| Formula | Symmetry | Case | Theory | Remark | Result |
|---|---|---|---|---|---|
| Mo3S8Sn | Imm2, orthorhombic | - | GFN1-xTB (tight binding) | doubtful: it relaxed to a cell whose proportions differ from the given one's by over 8% | D(E) averaged from about 0.4 eV below to about 0.4 eV above EF 0.181 states/eV per atom |
| Nb5P6 | P63/mcm, hexagonal | - | PBEsol | - | D(E) averaged from about 0.4 eV below to about 0.4 eV above EF 0.476 states/eV per atom |
| Pt2S2SeTe | Pm, monoclinic | - | PBE+D3(BJ) | - | D(E) averaged from about 0.4 eV below to about 0.4 eV above EF 0.373 states/eV per atom |
| Sn5Cd3O8 | Cm | on the lattice of Sn5Ge3O8 | LDA | - | D(E) averaged from about 0.4 eV below to about 0.4 eV above EF 0.208 states/eV per atom |
| NbRuS4 | P21/c, monoclinic | at 5 gigapascals | WC | - | D(E) averaged from about 0.4 eV below to about 0.4 eV above EF 0.553 states/eV per atom |
| Sb | Pm-3m | - | LDA | doubtful | D(E) averaged from about 0.4 eV below to about 0.4 eV above EF 0.488 states/eV per atom |
| Ag2PdSn | P3m1 | at 8 GPa | r2SCAN | - | D(E) averaged from about 0.4 eV below to about 0.4 eV above EF 0.330 states/eV per atom |
| Co2NiRuSi8 | P2/m, monoclinic | - | SCAN | - | D(E) averaged from about 0.4 eV below to about 0.4 eV above EF 0.312 states/eV per atom |
| Mo5B2Si | I4/mcm | - | PBE | - | D(E) averaged from about 0.4 eV below to about 0.4 eV above EF 0.624 states/eV per atom |
| FeMnNi9Pt | P4mm, tetragonal | (110) biaxial strain, ε = +1% | PBE | - | D(E) averaged from about 0.4 eV below to about 0.4 eV above EF 1.142 states/eV per atom; spin polarisation of the electronic states near the Fermi level -42.79 %; largest local spin magnetic moment μ_spin 3.401 Bohr magnetons; ΔE vs. the undeformed cell 2.663 meV atom⁻¹; average in-plane normal stress (+ tensile, − compressive) 3.668 GPa |
| HfSe8Ti2V | P2/m, monoclinic | - | PBE | doubtful: the average over energy may be far from the value at the Fermi level itself, and can even change the other way | D(E) averaged from about 0.4 eV below to about 0.4 eV above EF 0.387 states/eV per atom |
| CoNiSi4 | R-3m, rhombohedral | (0001) biaxial strain, ε = -0.8% | PBE | - | D(E) averaged from about 0.4 eV below to about 0.4 eV above EF 0.219 states/eV per atom; ΔE vs. the undeformed cell 1.732 meV atom⁻¹; average in-plane normal stress (+ tensile, − compressive) -2.668 GPa |